Simulation summary

Formula	Symmetry	Theory	Log moment slope with log volume	Hydrostatic bulk modulus [GPa]
TiTa4Mn5	P4/mmm	r2SCAN meta-GGA	26.0	232
yttrium tin antimonide (Y4Sn2Sb)	I-42d	r2SCAN meta-GGA	0.47	65.1
Cr-Rh-Pt compound CrRh4Pt	Pmmm	r2SCAN meta-GGA	1.66	247
WCo2Pt	I-4m2	r2SCAN meta-GGA	2.12	251
Sc3Zr3RuBi2	P-62m	r2SCAN meta-GGA	2.93	85.0
Nb7S12	C2/m	r2SCAN+rVV10	2.57	60.0
ZrFeSb	P63mc	r2SCAN meta-GGA	1.34	107
ordered Hf0.5Ti0.5Rh	P4/mmm	r2SCAN meta-GGA	20.4	193
europium zinc silicide (EuZnSi)	P63/mmc	r2SCAN meta-GGA	0.02	57.2
Hf-Ti-Sn compound HfTi4Sn	P6/mmm	r2SCAN meta-GGA	1.82	108
strontium titanium tantalum oxide (Sr3TiTaO7)	Imm2	r2SCAN+U	-0.04	139
Sr-Ir-Au compound Sr3IrAu	C2/m	r2SCAN meta-GGA	-1.05	24.7
palladium scandium fluoride (Pd2ScF8)	C2/m	r2SCAN meta-GGA	0.25	40.5
Fe-Co-Rh compound FeCoRh2	P4/mmm	r2SCAN meta-GGA	0.23	215
Mn2FeCo2IrAl2	P-4m2	r2SCAN meta-GGA	1.21	162
Ni-Pt-Al compound Ni2PtAl	I-4m2	r2SCAN meta-GGA	1.90	209
Ti-Zn-Bi compound Ti5ZnBi2	I4/mcm	r2SCAN meta-GGA	6.24	101
Sr2CuPdO4	P4/mmm	r2SCAN meta-GGA	0.29	115
Ba4CaSn3O12	Im-3m	r2SCAN meta-GGA	0.23	123
manganese cobalt arsenide (Mn3CoAs2)	P-4m2	r2SCAN meta-GGA	0.61	92.5
Cr-Rh-Pt compound Cr2RhPt9	P4/mmm	r2SCAN meta-GGA	1.05	243
Sr-Zn-Al compound Sr5Zn2Al	I4/mcm	r2SCAN meta-GGA	0.63	23.7
scandium hafnium iron germanide (ScHf2Fe4Ge4)	Immm	r2SCAN meta-GGA	1.18	136
Ti2IrPd	P4/mmm	r2SCAN meta-GGA	1.13	196
Sc-Mg-Co compound Sc3MgCo	P21/m	r2SCAN meta-GGA	1.05	54.1
Fe3B	Cmcm	r2SCAN meta-GGA	0.67	210
zirconium manganese boride (Zr2Mn5B4)	Fmmm	r2SCAN meta-GGA	2.48	161
Sc-Mn-Pt compound Sc3MnPt4	P4/mmm	r2SCAN meta-GGA	0.29	153
Hf-Fe-Al compound HfFe2Al5	I4/mmm	r2SCAN meta-GGA	0.92	124
Nb-Mn compound Nb8Mn	I4/mmm	r2SCAN meta-GGA	2.12	152
La6AuIn2	P-62m	r2SCAN meta-GGA	3.77	36.1
zirconium iron cobalt germanide (ZrFeCoGe2)	I-4m2	r2SCAN meta-GGA	0.80	148